Simulation summary

| Formula | Space group | Case | observed | Functional | Result |
|---|---|---|---|---|---|
| Nb5W3 | P4/mmm | - | - | DFT-r2SCAN | density 12.33 g/cm³; formation energy ΔEcp relative to the most competing phases 15 meV/atom; cohesive energy 7.04 eV/atom; density of states at the Fermi level 0.85 per eV per atom |
| Ca4Ta2O9 | P-3c1 | - | - | DFT-r2SCAN | density 5.48 g/cm³; formation energy ΔEcp relative to the most competing phases 16 meV/atom; cohesive energy 6.65 eV/atom |
| NiAgBi₂ | P3̄m1 | - | - | r2SCAN+rVV10 | density 10.96 g/cm³; formation energy ΔEcp relative to the most competing phases 40 meV/atom; cohesive energy 3.26 eV/atom; density of states at the Fermi level 0.36 per eV per atom |
| CaCu₂V₂O₈ | P2₁/c | - | - | r2SCAN+U | density 3.91 g/cm³; formation energy ΔEcp relative to the most competing phases 19 meV/atom |
| Sc₃SiS₂ | C2/m | - | - | DFT-r2SCAN | density 3.35 g/cm³; formation energy ΔEcp relative to the most competing phases 17 meV/atom; cohesive energy 5.47 eV/atom; density of states at the Fermi level 0.28 per eV per atom |
| Y₂Co₃Si | R3̄m | - | - | DFT-PBEsol | density 7.20 g/cm³; formation energy ΔEcp relative to the most competing phases 38 meV/atom; density of states at the Fermi level 0.92 per eV per atom |
| AcMg₃Zn₂ | P6/mmm | - | - | DFT-r2SCAN | density 5.03 g/cm³; formation energy ΔEcp relative to the most competing phases 12 meV/atom; cohesive energy 2.13 eV/atom; density of states at the Fermi level 0.66 per eV per atom |
| rutile hafnium(IV) oxide | - | NM calculation | HfO2 (phase not stated): density 10.2 g/cm³, cohesive energy 7.98 eV per atom (atomization enthalpy at 298 K, from measured heats, thermochemical cycle) | DFT-r2SCAN | density 9.27 g/cm³; cohesive energy 7.78 eV/atom |
| Pt5HgP | P4/mmm | - | - | DFT-r2SCAN | density 17.99 g/cm³; formation energy ΔEcp relative to the most competing phases -4 meV/atom; cohesive energy 4.84 eV/atom; density of states at the Fermi level 0.39 per eV per atom |
| Cs4TlBi3 | Pmm2 | - | - | DFT-r2SCAN | density 5.40 g/cm³; formation energy ΔEcp relative to the most competing phases 28 meV/atom; cohesive energy 1.92 eV/atom; density of states at the Fermi level 0.22 per eV per atom |
| Gd-211 (Gd-211) | - | - | - | DFT-r2SCAN | density 7.77 g/cm³; formation energy ΔEcp relative to the most competing phases -13 meV/atom; cohesive energy 6.04 eV/atom |
| ordered Mg₀.₂₅Cd₀.₅Zn₀.₂₅Te | I4̄ | - | - | r2SCAN+rVV10 | density 5.23 g/cm³; formation energy ΔEcp relative to the most competing phases 7 meV/atom; cohesive energy 2.65 eV/atom |
| Ga₂AlN₃ | Cmc2₁ | - | - | DFT-r2SCAN | density 5.21 g/cm³; formation energy ΔEcp relative to the most competing phases 1 meV/atom; cohesive energy 4.90 eV/atom |
| Ce2ThB6C3 | R-3m | - | - | DFT-r2SCAN | density 7.08 g/cm³; formation energy ΔEcp relative to the most competing phases -11 meV/atom; cohesive energy 6.76 eV/atom; density of states at the Fermi level 0.35 per eV per atom |
| LaZn₃Ge | Cmcm | - | - | DFT-PBEsol | density 7.26 g/cm³; formation energy ΔEcp relative to the most competing phases -13 meV/atom; density of states at the Fermi level 0.32 per eV per atom |
| AgGa5Se8 | Amm2 | - | - | r2SCAN+rVV10 | density 5.32 g/cm³; formation energy ΔEcp relative to the most competing phases 12 meV/atom; cohesive energy 3.48 eV/atom |
| CsBiCl₄ | Cmc2₁ | - | - | r2SCAN+rVV10 | density 3.94 g/cm³; formation energy ΔEcp relative to the most competing phases 34 meV/atom; cohesive energy 3.07 eV/atom |
| K2AlF5 | P4/mmm | - | K2AlF5 (K2AlF5-3, orthorhombic Pbcn): density 2.97 g/cm³ (single crystal, 293 K, X-ray density, single-crystal X-ray diffraction) | DFT-r2SCAN | density 2.59 g/cm³; formation energy ΔEcp relative to the most competing phases 10 meV/atom; cohesive energy 4.73 eV/atom |
| V₅₄N | P4̄m2 | NM calculation | - | DFT-r2SCAN | density 6.35 g/cm³; cohesive energy 4.71 eV/atom; density of states at the Fermi level 1.538 per eV per atom |
| antiperovskite Sr3PbO | Pm-3m | - | - | r2SCAN+rVV10 | density 5.94 g/cm³; formation energy ΔEcp relative to the most competing phases -56 meV/atom; cohesive energy 4.06 eV/atom |
| BaAl₂Ti₂O₈ | C2/c | - | - | DFT-r2SCAN | density 3.29 g/cm³; formation energy ΔEcp relative to the most competing phases 63 meV/atom; cohesive energy 6.47 eV/atom |
| KNi₂In₉ | P6/mmm | - | - | r2SCAN+rVV10 | density 7.01 g/cm³; formation energy ΔEcp relative to the most competing phases 12 meV/atom; cohesive energy 3.07 eV/atom; density of states at the Fermi level 0.30 per eV per atom |
| ScMg₁₅Cu₁₆As₁₆ | Pm | NM calculation | - | DFT-r2SCAN | density 5.57 g/cm³; cohesive energy 3.32 eV/atom; density of states at the Fermi level 0.18 per eV per atom |
| Sc₃Te₄ | R3̄m | - | - | r2SCAN+rVV10 | density 5.37 g/cm³; formation energy ΔEcp relative to the most competing phases 102 meV/atom; cohesive energy 4.59 eV/atom; density of states at the Fermi level 0.34 per eV per atom |
| Y2PtGe | P21/m | - | - | DFT-PBEsol | density 8.35 g/cm³; formation energy ΔEcp relative to the most competing phases -2 meV/atom; density of states at the Fermi level 0.27 per eV per atom |
| CuHf₆N₄ | P3̄m1 | - | - | DFT-r2SCAN | density 13.08 g/cm³; formation energy ΔEcp relative to the most competing phases 114 meV/atom; cohesive energy 6.93 eV/atom; density of states at the Fermi level 0.39 per eV per atom |
| Ti₄MnBi₂ | I4/mcm | - | - | DFT-r2SCAN | density 7.87 g/cm³; formation energy ΔEcp relative to the most competing phases -75 meV/atom; cohesive energy 4.09 eV/atom; density of states at the Fermi level 0.38 per eV per atom |
| NbBe | Cmcm | - | - | DFT-r2SCAN | density 6.36 g/cm³; cohesive energy 5.26 eV/atom; density of states at the Fermi level 0.765 per eV per atom |
| ZrIrSi | Pnma | - | - | r2SCAN+rVV10 | density 10.83 g/cm³; formation energy ΔEcp relative to the most competing phases -119 meV/atom; cohesive energy 7.33 eV/atom; density of states at the Fermi level 0.56 per eV per atom |
| Mg3Fe4V6O24 | P-1 | - | - | DFT-r2SCAN | density 3.56 g/cm³; formation energy ΔEcp relative to the most competing phases 7 meV/atom; cohesive energy 5.65 eV/atom |
| luzonite-type Ga₀.₇₅Al₀.₂₅As | - | - | - | DFT-r2SCAN | density 4.88 g/cm³; formation energy ΔEcp relative to the most competing phases 3 meV/atom; cohesive energy 3.43 eV/atom |
| Hf₂Ta₂C₃F | R3m | NM calculation | - | DFT-r2SCAN | density 11.41 g/cm³; cohesive energy 7.65 eV/atom; density of states at the Fermi level 0.814 per eV per atom |